Simulation summary

Calculations on monoclinic Br1 I1 O6 Rb2 in Cm, No. 8 with DFT-PBE yield a calculated electronic band gap of 2.8 eV.